Calculated properties

formula	symmetry	system	functional	E<sub>vac</sub> − E<sub>F</sub> [eV]	experimental value
V(001)	#227	4.6 Å thin film	PBEsol	3.70	V (Im-3m): work function 4.3 eV (bulk)
intermetallic Fe<sub>5</sub>Co<sub>3</sub>PtNi(110)	#99	5.8 Å thin film	HSEsol	4.90	-
intermetallic Ru<sub>2</sub>CuAl<sub>3</sub>(101)	#123	11.4 Å thin film	r2SCAN	3.90	-
rubidium platinum telluride Rb<sub>2</sub>PtTe<sub>2</sub>	#71	(100) surface plane, 6.0 Å thin film	r²SCAN+SOC	3.37	-